Simulation summary

MACE-MPA-0 (machine-learned potential) run on CaPbSn2Te3S (C2/m) (remark: doubtful: the cell and its end members may not have kept one structure) finished: mixing energy relative to CaPbSn2Te4 and CaPbSn2S4 in the Imma structure = 50.97 meV/atom